{"compound": "LaY2ScP4", "space_group": "P2/m", "method": "BLYP", "density of electronic states g(E) within roughly 0.4 eV on either side of the Fermi level [states/eV per atom]": 0.124}
{"compound": "La2ScPd4Si3", "space_group": "C222", "system": "As substituting for Si (5-fold site), 1 out of 9", "method": "HSEsol", "density of electronic states g(E) within roughly 0.4 eV on either side of the Fermi level [states/eV per atom]": 0.460}
{"compound": "Si2C", "space_group": "Cm", "method": "GFN1-xTB (tight binding)", "density of electronic states g(E) within roughly 0.4 eV on either side of the Fermi level [states/eV per atom]": 0.169}
{"compound": "Ni5InP", "space_group": "P4/mmm", "system": "neutral Ni vacancy (12-fold site), periodic cell with 28 atoms", "method": "r2SCAN+rVV10", "density of electronic states g(E) within roughly 0.4 eV on either side of the Fermi level [states/eV per atom]": 0.408}
{"compound": "Nb8Al", "space_group": "Fmmm", "method": "LDA (VWN)", "density of electronic states g(E) within roughly 0.4 eV on either side of the Fermi level [states/eV per atom]": 1.072}
{"compound": "Ca2AuGa", "space_group": "Fm-3m", "system": "Cd substituting for Ga, 1 out of 8", "method": "GGA-PBEsol", "density of electronic states g(E) within roughly 0.4 eV on either side of the Fermi level [states/eV per atom]": 0.572}
{"compound": "infinite-layer LaNiO2", "system": "Cl substituting for O, 1 out of 16", "method": "GGA-PBEsol", "density of electronic states g(E) within roughly 0.4 eV on either side of the Fermi level [states/eV per atom]": 0.185, "net spin magnetization integrated over the cell [μ_B]": 0.000, "maximum local spin moment [μ_B]": 0.691}
{"compound": "La8Bi2As3PTe2", "space_group": "C2/m", "method": "r²SCAN", "density of electronic states g(E) within roughly 0.4 eV on either side of the Fermi level [states/eV per atom]": 0.332, "ΔE_mix vs. P2/m La4BiAs2Te and P2/m La4BiP2Te [meV per atom]": 0.425}